DFT results

HSE06 gives Ag at the Hf position in HZO [Pc, #7] (net spin 1 μB at charge -2 and 0 μB at charge -3) (remark: the host also self-traps holes; such values missed their lab check) an emission FWHM at 0 K for hole capture in charge state -3 of 0.52 eV.

r2SCAN predicts that the complex formed by Li in an interstitial position and Ti at the Hf position in monoclinic hafnia [P21/c, #14] (net spin 1 μB at charge 0 and 2 μB at charge -1) (remark: the host also self-traps holes; such values missed their lab check) has an emission FWHM at 0 K for hole capture in charge state -1 of 0.50 eV.

r2SCAN predicts that the complex formed by a missing N atom and P at the Si position in beta-silicon nitride [P63/m, #176] (on the N site with 3 Si neighbours at a mean 1.74 Å, net spin 1 μB at charge +1 and 0 μB at charge 0) (remark: one charge is never the lowest (negative U); such values missed their lab check) has a photoluminescence linewidth at 0 K for recombination of a conduction-band electron with the defect in charge state +1 of 0.59 eV.

DD-r2SCAN predicts that the complex formed by a missing N atom and Mn at the Ga position in wurtzite gallium(III) nitride (net spin 3 μB at charge +2 and 4 μB at charge +1) (remark: such values missed their lab check) has a photoluminescence linewidth at 0 K for recombination of a conduction-band electron with the defect in charge state +2 of 0.45 eV.

DD-r2SCAN gives Ir at the Ga position in cubic gallium(III) phosphide (net spin 0 μB at charge +2 and 1 μB at charge +1) (remark: such values missed their lab check) a photoluminescence linewidth at 0 K for recombination of a conduction-band electron with the defect in charge state +2 of 0.15 eV.

DD-r2SCAN gives B at the C position in 3C-silicon carbide [F-43m, #216] (net spin 1 μB at charge 0 and 0 μB at charge -1) (remark: such values missed their lab check) a photoluminescence linewidth at 0 K for recombination of a conduction-band electron with the defect in charge state 0 of 0.46 eV.

HISS predicts that Au on Si's site next to interstitial Li in diamond cubic Si [Fd-3m] (net spin 3 μB at charge +1 and 2 μB at charge 0) (remark: the spin is unsure; such values missed their lab check) has a photoluminescence linewidth at 0 K for recombination of a conduction-band electron with the defect in charge state +1 of 0.13 eV and an emission FWHM at 0 K for hole capture in charge state 0 of 0.13 eV.

HSE06 predicts that Cd at the In position in bixbyite indium(III) oxide (on the In site with 6 O neighbours at a mean 2.19 Å, net spin 2 μB at charge +1 and 1 μB at charge 0) (remark: the same atoms are lower as another defect; such values missed their lab check) has a photoluminescence linewidth at 0 K for recombination of a conduction-band electron with the defect in charge state +1 of 0.40 eV.

HSE06 gives vanadium (V, which isn't a vacancy) on Y's site in cubic Y2O3 [Ia-3] (on the Y site with 6 O neighbours at a mean 2.28 Å, net spin 0 μB at charge +2 and 1 μB at charge +1) (remark: such values missed their lab check) a photoluminescence linewidth at 0 K for recombination of a conduction-band electron with the defect in charge state +2 of 0.58 eV.

HSE06 gives the complex formed by a missing O atom and Y at the Al position in alpha-aluminum oxide [R-3c, #167] (net spin 1 μB at charge +1 and 0 μB at charge 0) (remark: such values missed their lab check) a photoluminescence linewidth at 0 K for recombination of a conduction-band electron with the defect in charge state +1 of 0.74 eV and an emission FWHM at 0 K for hole capture in charge state 0 of 0.76 eV.

DD-r2SCAN gives a missing O atom in wurtzite beryllia [P63mc, #186] (net spin 0 μB at charge +2 and 1 μB at charge +1) (remark: such values missed their lab check) a photoluminescence linewidth at 0 K for recombination of a conduction-band electron with the defect in charge state +2 of 0.91 eV and an emission FWHM at 0 K for hole capture in charge state +1 of 0.98 eV.

HISS predicts that Hf on In's site next to W on In's site in InGaZnO4 [P2/m] (with its cations ordered, on the In site with 6 O neighbours at a mean 2.19 Å and the In site with 6 O neighbours at a mean 2.19 Å, net spin 1 μB at charge +3 and 2 μB at charge +2, in a metastable form at charge +3) (remark: the pair isn't bound at some charges; such values missed their lab check) has an emission FWHM at 0 K for hole capture in charge state +2 of 0.49 eV.